{"compound": "Ti7RhAl4C4", "space_group": "P-3m1", "system": "middle pair", "method": "MS-PBEl", "remark": "doubtful: it includes the strain energy of another functional's geometry", "defect–defect interaction energy (negative if attractive) [eV]": -0.385}
{"compound": "Ta5CdS12", "space_group": "#189", "system": "two solute atoms near each other", "method": "rev-vdW-DF2", "remark": "doubtful: it includes the strain energy of another functional's geometry", "defect–defect interaction energy (negative if attractive) [eV]": 0.214}
{"compound": "AlZn7S5Te3", "space_group": "#1", "system": "intermediate defect pair", "method": "PET-OMat-S (machine-learned potential)", "defect–defect interaction energy (negative if attractive) [eV]": 0.749}
{"compound": "Rb2Sr4Bi2O9F", "space_group": "P1", "system": "close pair", "method": "r2SCAN", "remark": "doubtful: the cells may differ in a second way, such as a distortion that only some of them made, so their differences needn't come from the stated change", "defect–defect interaction energy (negative if attractive) [eV]": -2.043}